{"formula": "ammonium pentaborate tetrahydrate (NH4B5O6(OH)4·2H2O)", "sg": "Aea2, orthorhombic", "expt.": "refractive index 1.431 (orthorhombic, at 589 nm, least principal value), refractive index 1.427 (single crystal, at 589 nm, least principal value)", "xc": "r2SCAN+rVV10 shifted to the HSE06 gap", "refractive index along the a axis at 589 nm": 1.50, "index of refraction for b-polarized light (589 nm)": 1.46, "refractive index along the c axis at 589 nm": 1.45}
{"formula": "stranskiite (CuZn2(AsO4)2)", "xc": "r2SCAN shifted to the HSE06 gap", "principal refractive index at 589 nm (axis inclined 22° to c)": 1.76, "refractive index at 589 nm in a direction 21° from the b axis": 1.84, "refractive index at 589 nm in a direction 47° from the a axis": 1.87}
{"formula": "Fe3Sb2O4Br4", "sg": "Cmce", "xc": "r2SCAN+U+rVV10 shifted to the HSE06 gap", "refractive index along the a axis at 589 nm": 2.25, "index of refraction for b-polarized light (589 nm)": 2.07, "refractive index along the c axis at 589 nm": 2.12}
{"formula": "K3AgCo2F9", "sg": "C2/m, monoclinic", "xc": "r2SCAN+U shifted to the HSE06 gap", "refractive index at 589 nm in a direction 32° from the a axis": 1.40, "principal refractive index at 589 nm (axis inclined 34° to c)": 1.79, "index of refraction for b-polarized light (589 nm)": 2.15}
{"formula": "Y(SeH)Se", "sg": "Pmn2_1, orthorhombic", "xc": "r2SCAN+rVV10 shifted to the HSE06 gap", "refractive index along the a axis at 589 nm": 2.44, "index of refraction for b-polarized light (589 nm)": 2.32, "refractive index along the c axis at 589 nm": 2.59}
{"formula": "C13H8Br2ClNO", "sg": "P-1", "xc": "r2SCAN+rVV10 shifted to the HSE06 gap", "refractive index at 589 nm in a direction 36° from the a axis": 1.63, "refractive index at 589 nm in a direction 30° from the b axis": 2.06, "principal refractive index at 589 nm (axis inclined 33° to c)": 2.64}
{"formula": "Na4(AsO4)(OH)", "sg": "Pnma, orthorhombic", "xc": "r2SCAN shifted to the HSE06 gap", "refractive index along the a axis at 589 nm": 1.57, "index of refraction for b-polarized light (589 nm)": 1.57, "refractive index along the c axis at 589 nm": 1.58}
{"formula": "MoTeSe", "sg": "P-6m2", "xc": "r2SCAN+rVV10 shifted to the HSE06 gap", "n⊥c (λ = 589 nm)": 4.68, "refractive index along the c axis at 589 nm": 3.93}
{"formula": "KCuMnCl6", "sg": "C2", "xc": "r2SCAN+U+rVV10 shifted to the HSE06 gap", "principal refractive index at 589 nm (axis inclined 39° to c)": 1.77, "refractive index at 589 nm in a direction 46° from the a axis": 2.10, "index of refraction for b-polarized light (589 nm)": 2.77}
{"formula": "Cs3LaBi2Se6", "sg": "C2/m, monoclinic", "xc": "r2SCAN+rVV10 shifted to the HSE06 gap", "refractive index along c* at a wavelength of 589 nm": 2.79, "index of refraction for b-polarized light (589 nm)": 3.08, "refractive index along the a axis at 589 nm": 3.09}
{"formula": "TlTiSnCl6", "sg": "C2/c, monoclinic", "xc": "r2SCAN+U+rVV10 shifted to the HSE06 gap", "principal refractive index at 589 nm (axis inclined 14° to c)": 1.99, "index of refraction for b-polarized light (589 nm)": 2.01, "refractive index at 589 nm in a direction 11° from the a axis": 2.20}
{"formula": "KSbIF3", "sg": "P-1, triclinic", "xc": "r2SCAN shifted to the HSE06 gap", "principal refractive index at 589 nm (axis inclined 56° to c)": 1.81, "principal refractive index at 589 nm (axis inclined 37° to c)": 2.03, "refractive index at 589 nm in a direction 41° from the b axis": 2.10}
{"formula": "K2CaPu3O12", "sg": "C2/m", "xc": "r2SCAN shifted to the HSE06 gap", "principal refractive index at 589 nm (axis inclined 28° to c)": 2.12, "index of refraction for b-polarized light (589 nm)": 2.30, "refractive index at 589 nm in a direction 57° from the a axis": 2.33}
{"formula": "Cd2GaSbO6", "sg": "R3", "xc": "r2SCAN shifted to the HSE06 gap", "n⊥c (λ = 589 nm)": 2.09, "refractive index along the c axis at 589 nm": 2.06}
{"formula": "BeGa2S4", "sg": "I-42m, tetragonal", "xc": "r2SCAN shifted to the HSE06 gap", "n⊥c (λ = 589 nm)": 2.41, "refractive index along the c axis at 589 nm": 2.45}
{"formula": "RbAgHCl3", "sg": "C2/m, monoclinic", "xc": "r2SCAN+rVV10 shifted to the HSE06 gap", "refractive index at 589 nm in a direction 6° from the a axis": 1.72, "index of refraction for b-polarized light (589 nm)": 1.73, "refractive index (589 nm, nearly ⊥ ab plane)": 1.79}
{"formula": "Mn3S4", "sg": "P-1, triclinic", "xc": "r2SCAN shifted to the HSE06 gap", "principal refractive index at 589 nm (axis inclined 51° to c)": 2.61, "refractive index at 589 nm in a direction 18° from the b axis": 3.07, "refractive index at 589 nm in a direction 39° from the a axis": 3.04}
{"formula": "C4H9Br2NO2Pb2", "sg": "P-1, triclinic", "xc": "r2SCAN shifted to the HSE06 gap + SOC", "refractive index nearly perpendicular to (100) at a wavelength of 589 nm": 1.96, "refractive index at 589 nm in a direction 16° from the b axis": 2.03, "principal refractive index at 589 nm (axis inclined 18° to c)": 2.09}
{"formula": "CaAl12O19", "sg": "P6_3mc, hexagonal", "expt.": "CaAl12O19 (hexagonal, P63/mmc): refractive index 1.757 (at 589 nm, in the basal plane, very little SiO2, TiO2 and Fe2O3 impurity), refractive index 1.75 (at 589 nm, along c)", "xc": "r2SCAN shifted to the HSE06 gap", "n⊥c (λ = 589 nm)": 1.73, "refractive index along the c axis at 589 nm": 1.72}
{"formula": "TcHBrCl6", "sg": "P1, triclinic", "xc": "r2SCAN+rVV10 shifted to the HSE06 gap", "refractive index at 589 nm in a direction 51° from the b axis": 1.96, "refractive index at 589 nm in a direction 21° from the a axis": 2.01, "refractive index (589 nm, nearly ⊥ ab plane)": 2.52}
{"formula": "RhI3", "sg": "C2/m, monoclinic", "xc": "r2SCAN shifted to the HSE06 gap + SOC", "refractive index (589 nm, nearly ⊥ ab plane)": 3.66, "refractive index at 589 nm in a direction 3° from the a axis": 4.02, "index of refraction for b-polarized light (589 nm)": 4.07}
{"formula": "RbBa2V2F11", "sg": "I4/mmm, tetragonal", "xc": "r2SCAN+U shifted to the HSE06 gap", "n⊥c (λ = 589 nm)": 1.51, "refractive index along the c axis at 589 nm": 1.48}
{"formula": "Na2YPuO6", "sg": "R3, rhombohedral", "xc": "r2SCAN shifted to the HSE06 gap", "n⊥c (λ = 589 nm)": 2.24, "refractive index along the c axis at 589 nm": 2.25}
{"formula": "Ba7Br2Cl12", "sg": "P-6", "xc": "r2SCAN+rVV10 shifted to the HSE06 gap", "n⊥c (λ = 589 nm)": 1.81, "refractive index along the c axis at 589 nm": 1.80}
{"formula": "FrGdZnS3", "sg": "Cmcm, orthorhombic", "xc": "r2SCAN+rVV10 shifted to the HSE06 gap", "refractive index along the a axis at 589 nm": 2.32, "index of refraction for b-polarized light (589 nm)": 2.20, "refractive index along the c axis at 589 nm": 2.32}
{"formula": "NaCu2(SO4)2(OH)·H2O", "sg": "Cm, monoclinic", "expt.": "NaCu2(SO4)2(OH)(H2O) (natrochalcite, C2/m): refractive index 1.656 (at 589 nm)", "xc": "r2SCAN shifted to the HSE06 gap", "principal refractive index at 589 nm (axis inclined 25° to c)": 1.63, "index of refraction for b-polarized light (589 nm)": 1.67, "refractive index at 589 nm in a direction 55° from the a axis": 1.76}
{"formula": "Ag4CoF7", "sg": "P-1", "xc": "r2SCAN+U shifted to the HSE06 gap", "principal refractive index at 589 nm (axis inclined 44° to c)": 1.89, "refractive index at 589 nm in a direction 41° from the a axis": 1.92, "refractive index at 589 nm in a direction 21° from the b axis": 2.29}
{"formula": "Pb2(HF2)F3", "sg": "Cmcm, orthorhombic", "xc": "r2SCAN+rVV10 shifted to the HSE06 gap", "refractive index along the a axis at 589 nm": 1.58, "index of refraction for b-polarized light (589 nm)": 1.56, "refractive index along the c axis at 589 nm": 1.59}
{"formula": "Rb2Pb3Br8", "sg": "C2/m", "xc": "r2SCAN shifted to the HSE06 gap + SOC", "refractive index at 589 nm in a direction 7° from the a axis": 2.03, "refractive index (589 nm, nearly ⊥ ab plane)": 2.05, "index of refraction for b-polarized light (589 nm)": 2.06}
{"formula": "LiAgSnCl6", "sg": "P-31c, trigonal", "xc": "r2SCAN shifted to the HSE06 gap", "n⊥c (λ = 589 nm)": 1.95, "refractive index along the c axis at 589 nm": 1.96}
{"formula": "Bi2SeS2", "sg": "R-3m, rhombohedral", "xc": "r2SCAN+rVV10 shifted to the HSE06 gap", "n⊥c (λ = 589 nm)": 4.96, "refractive index along the c axis at 589 nm": 4.61}
{"formula": "Tl2ZrS3", "sg": "P21/m", "xc": "r2SCAN+rVV10 shifted to the HSE06 gap", "principal refractive index at 589 nm (axis inclined 31° to c)": 3.30, "refractive index at 589 nm in a direction 24° from the a axis": 3.38, "index of refraction for b-polarized light (589 nm)": 3.39}